DFT results

DD-PBE0 on HSE06 geometries gives the Tc_Mg defect in MgO (charge state +2, S = 3/2, approximately Oh symmetry) a N↑ − N↓ summed over all Mg atoms of 0.01 electrons, a N↑ − N↓ summed over all O atoms of 0.57 electrons and a N↑ − N↓ summed over all Tc atoms of 2.42 electrons.